First-principles data

In3Au3Ni4 (P2/m)
functional: r2SCAN
mean distance from the Au site to its first shell of neighbours: 2.795 Å

BiAu3Te4 (C2/m)
functional: r2SCAN
mean distance from the Au site to its first shell of neighbours: 2.855 Å